Calculated properties

(La, Sc) co-substituted perovskite BaTiO₃ (2 La on Ba sites and 2 Sc on Ti sites per 8 formula units), single stress-free SQS cell, Cm; r2SCAN+rVV10 (remark: not checked against measurements); ECN of Ba 11.8; largest deviation of Ba from its ideal lattice site 0.10 Å; avg. bond distance for Ti 1.945 Å; shortest Ti bond length 1.858 Å; ECN of Ti 5.3; largest deviation of Ti from its ideal lattice site 0.20 Å
rocksalt SrO/BaO (111) superlattice, R-3m symmetry, alternating blocks of 2 and 2 cation planes, mechanically free; r2SCAN+rVV10 (remark: not checked against measurements); ECN of Ba 6; largest deviation of Ba from its ideal lattice site 0.10 Å; largest deviation of O from its ideal lattice site 0.20 Å